Simulation summary

Task: estimate the GGA-PBEsol result for the (1 0 0) surface of SrAu2SiSe4 (I222) (thickness t = 13.1 Å).
Answer: surface energy 0.45 J/m2

Task: estimate the HSE result for the (1 0 1) surface of Ca5Mg4Y (P4/mmm) (thickness t = 11.4 Å).
Answer: density of states within about 0.2 eV of the Fermi level 0.864 states/eV per atom

Task: estimate the GGA-PBEsol result for Pt2Au2Mg3Ag (R-3m).
Answer: volume 16.5 Å³/atom

Q: What does r2SCAN+SOC give for neutral interstitial Au in Ca2Pt3AuGe4 (P-4m2) (30-atom supercell)?
A: The density of states within about 0.4 eV of the Fermi level is 0.383 states/eV per atom.

Q: What does optB88-vdW give for Ba2LaNbO6 (C2/m)?
A: The computed widest gap near the Fermi level is 3.153 eV and the computed gap between filled and empty levels is 3.153 eV.

Q: What does r²SCAN give for ZrTaW2C4 (P-1)?
A: The lattice constant a is 3.149 Å, the lattice constant b is 5.447 Å, the lattice constant c is 5.521 Å, the density is 12.78 g/cm³, the mean distance to the nearest neighbour is 2.180 Å and the mean distance from Zr to its 6 nearest neighbours is 2.290 Å.

Q: What does GGA-PBEsol give for NaCoNi2O6 (C2/m)?
A: The elastic Debye temperature is 447.1 K.

Task: estimate the GGA-PBEsol result for TaNb3Mn2Ru6 (I4mm).
Answer: density 11.01 g/cm³, mean distance to the nearest neighbour 2.658 Å, lattice constant a 4.431 Å, lattice constant c 18.07 Å, mean distance from Ta to its 14 nearest neighbours 2.871 Å and mean distance from Nb to its 14 nearest neighbours 2.872 Å

Q: What does GGA-PBEsol give for neutral Al on the Zr site in ZrGaAl (Pnma) (24 atoms per supercell, pure elements as reference)?
A: The formation energy is 2.84 eV.

Task: estimate the WC result for Ca2RuIrSn4 (Pm).
Answer: density of states within about 0.4 eV of the Fermi level 0.483 states/eV per atom

Task: estimate the GGA-PBEsol result for Fr3CsCuBr3 (Amm2).
Answer: hole mass (harmonic mean over directions) 1.560 m_e, shear modulus (Hill average) 4.96 GPa, Young's modulus (Hill average) 12.92 GPa, highest zone-centre vibration of the computed cell 80.69 cm⁻¹, energy of mixing from Fr4CuBr3 and Cs4CuBr3 in the Cmmm structure 1.051 meV/atom and Poisson's ratio (Hill average) 0.301

Q: What does r²SCAN give for SnGe3Si9C (Cm)?
A: The mean distance from Ge to its 4 nearest neighbours is 2.408 Å and the mean distance from Sn to its 4 nearest neighbours is 2.542 Å.

Task: estimate the r2SCAN+SOC result for a Pb-for-Ti substitution in Ti3AlC (R-3m) (site fraction 1/21).
Answer: density of states within about 0.4 eV of the Fermi level 0.709 states/eV per atom

Task: estimate the r2SCAN0 result for diindium pentatelluride (C2/m).
Answer: computed band gap 1.94 eV

Task: estimate the DD-r2SCANH result for an Ag-for-Cu substitution in stannite-type MgCu2SnS4 (Ag doping level: 25%).
Answer: computed widest gap near the Fermi level 1.661 eV and computed gap between filled and empty levels 1.661 eV
Measurements on undoped MgCu2SnS4 (I-42m) find a band gap of 1.6 eV.

Task: estimate the r2SCAN0 result for Al3PAsSb (P3m1) (ε_biaxial = +2.4%, strain plane (0001) in the ordered-cell basis).
Answer: computed widest gap near the Fermi level 2.257 eV and computed gap between filled and empty levels 2.257 eV

Task: estimate the LDA result for a film with its surfaces parallel to the (001) planes of La4GeSb (thickness ≈ 9 Å, indices referred to the ordered cell).
Answer: density of states within about 0.2 eV of the Fermi level 1.339 states/eV per atom

Q: What does LDA give for the (10-10) surface of BaPdO3 (P6_3mc) (thickness t = 9.8 Å)?
A: The electron affinity is 2.25 eV.

Q: What does EAM (force field) give for ordered Mo0.5W0.5Pt2 (C2/m)?
A: The volume is 15.7 Å³/atom.

Q: What does HSE give for a Te-for-As substitution (next to 4 Al) in GaAl3N2As2 (P3m1) (site fraction 1/8) (remark: doubtful: it includes the strain energy of another functional's geometry)?
A: The substitution energy is 0.96 eV.

Q: What does MS1 give for the (10-10) surface of Ba6NiAu (P-31c) (thickness t = 13.3 Å)?
A: The work function is 2.29 eV.

Task: estimate the GGA-PBEsol result for a neutral Si-on-Ni antisite in TaNiSi (Pnma) (24-atom cell, from the pure elements).
Answer: formation energy 1.06 eV

Q: What does r²SCAN give for a neutral Sb-on-Mg antisite (site 2 of 2) in Mg2ScSbO6 (R3) (40-atom cell)?
A: The mean outward shift of the defect site's first shell of neighbours is 0.092 Å and the largest shift of a host atom is 0.243 Å.

Task: estimate the HSE06+D3(BJ) result for HfSn2S6 (C2/m).
Answer: median energy of the optical transitions 6.417 eV